Simulation summary

Calculations on Nb3Ir (Pm-3n) with DFT (PBE) yield a mean density of states in a window of roughly ±0.2 eV centred on E_F of 0.675 states/eV per atom. Calculations on TaRu3 (Pm-3m) with DFT-LDA yield a mean density of states in a window of roughly ±0.2 eV centred on E_F of 1.076 states/eV per atom and an average Fermi velocity of 4.925 10⁵ m/s. With DFT-LDA, we obtain for face-centered cubic La a mean density of states in a window of roughly ±0.2 eV centred on E_F of 1.834 states/eV per atom and an average Fermi velocity of 4.524 10⁵ m/s. Calculations on LaCuSi (P63/mmc) with DFT-LDA (remark: doubtful) yield a mean density of states in a window of roughly ±0.2 eV centred on E_F of 0.468 states/eV per atom. With r2SCAN meta-GGA, we obtain for delta-Al3Ni2 (P-3m1, No. 164) (pressure: 4 GPa) a mean density of states in a window of roughly ±0.2 eV centred on E_F of 0.231 states/eV per atom, a direction-averaged ω_p of 5.448 eV, a free-carrier plasma energy in the ab plane of 5.860 eV, a Drude plasma energy ħω_p along the c axis of 4.512 eV, a direction-averaged ρλ of 14.04 10⁻¹⁶ Ω m² and a ρλ figure of merit for basal-plane transport of 12.09 10⁻¹⁶ Ω m². With DFT-LDA, we obtain for B2 PdCu (Pm-3m) (+1% uniaxial strain along [110]) (remark: doubtful) a mean density of states in a window of roughly ±0.2 eV centred on E_F of 0.706 states/eV per atom. Calculations on B2 ScCu (Pm-3m, No. 221) with SCAN yield a mean density of states in a window of roughly ±0.2 eV centred on E_F of 0.631 states/eV per atom and an average Fermi velocity of 5.369 10⁵ m/s. Calculations on Ni2Ga3 (P-3m1) with r2SCAN meta-GGA yield a mean density of states in a window of roughly ±0.2 eV centred on E_F of 0.258 states/eV per atom, a direction-averaged ω_p of 5.539 eV, a free-carrier plasma energy in the ab plane of 5.949 eV, a Drude plasma energy ħω_p along the c axis of 4.612 eV, a direction-averaged ρλ of 13.28 10⁻¹⁶ Ω m² and a ρλ figure of merit for basal-plane transport of 11.65 10⁻¹⁶ Ω m². Calculations on PtCu3 (Pmmm) with PBEsol+SOC yield a mean density of states in a window of roughly ±0.2 eV centred on E_F of 0.378 states/eV per atom and an average Fermi velocity of 5.985 10⁵ m/s. Calculations on epsilon-ZrH2 (uniaxial strain ε = -3.6% along [100]) with optB88-vdW yield a mean density of states in a window of roughly ±0.2 eV centred on E_F of 0.317 states/eV per atom, an average Fermi velocity of 3.306 10⁵ m/s, a direction-averaged ω_p of 3.354 eV, a direction-averaged ρλ of 17.03 10⁻¹⁶ Ω m², an E_strained − E_unstrained of 4.796 meV/atom and an axial stress under uniaxial loading (tensile positive) of -2.939 GPa. Calculations on NbRu2Ti (Fm-3m, No. 225) with MS2 (remark: doubtful) yield a mean density of states in a window of roughly ±0.2 eV centred on E_F of 0.808 states/eV per atom. Calculations on rock-salt LaSe (Fm-3m, No. 225) with DFT (PBE) yield a mean density of states in a window of roughly ±0.2 eV centred on E_F of 0.531 states/eV per atom and an average Fermi velocity of 8.125 10⁵ m/s.